Simulation summary

A surface O atom (bonded to H and Ga, and to Zr of the adsorbate; 0.9 Å below the adsorbate-free surface's top heavy atom) beside intact adsorbed Zr(NMe2)4 on amorphous InGaZnO4 with 6.9 OH per nm² (coverage 0.86 per nm²) was studied in r2SCAN on r2SCAN+rVV10 geometries (remark: one small patch, and a learned potential made the glass; the surface is metastable, as it has a lower form; at best metastable, as a reacted form is lower), where its initial-state Bader charge of O (no core hole) equals -1.33 e and its atoms-in-molecules (AIM) charge on O with the core vacancy present and its charge counted equals -0.84 e. The etch step (*O)3Si(OH) + HCl(g) → (*O)2SiCl(OH) + *OH (HCl breaking the Si-O back bond) on amorphous SiO2 with 4.1 OH per nm² (at a site where one Si atom starts bonded to O at 1.60, O at 1.63, O at 1.64, O at 1.64 Å, 1.45 nm² cell) was studied in transition-state theory on ωB97M-V//r2SCAN+rVV10 (remark: r2SCAN+rVV10 missed its lab check on barriers; one patch of a glass that a learned potential made; one site of one small amorphous model; the surface is metastable, as it has a lower form), where its log10 of the reaction rate per free site (s⁻¹) from the gas at 1 Torr and 25 °C equals -17.3, its log10 of the reaction rate per free site (s⁻¹) from the gas at 1 Torr and 250 °C equals -8.9, its log10 of the reaction rate per free site (s⁻¹) from the gas at 1 Torr and 600 °C equals -4.4, its lg(k/s⁻¹) at 25 °C, reactant already adsorbed equals -12.9, its lg(k/s⁻¹) at 250 °C, reactant already adsorbed equals -2.4 and its lg(k/s⁻¹) at 600 °C, reactant already adsorbed equals 3.2.